Q: What does DFT (r2SCAN) give for VNiRh2 (#166)?
A: The formation energy is -0.34 eV/atom.

Task: estimate the DFT (r2SCAN) result for La2MgZnSe5 (#36).
Answer: formation energy -1.80 eV/atom